Simulation summary

At the r2SCAN+rVV10 level, a surface Ru atom (bonded to 6 Al and 4 Ru, and to 2 Cl of the adsorbate; 0.2 Å above the adsorbate-free surface's top heavy atom) beside reacted NbCl5 (split into Cl3Nb (on Al and Ru) and 2 × Cl (on Al and Ru)) on bare RuAl(110) (coverage 1.00 per nm²) (remark: other products may be lower) shows a length of the shortest ruthenium–aluminum bond of 2.62 Å, a maximum Ru–Al bond length of 2.69 Å, a shortest Ru–Ru bond length of 2.92 Å, a d_max(Ru–Ru) of 3.11 Å, a length of the shortest ruthenium–chlorine bond to the adsorbate of 2.49 Å and a longest surface–adsorbate Ru–Cl bond of 2.50 Å.